Br6CaMnSn (P-31c) | r²SCAN+U+rVV10 | absolute value of eQV_zz/h at the bromine nucleus: 131 MHz | highest Br NQR frequency: 73.1 MHz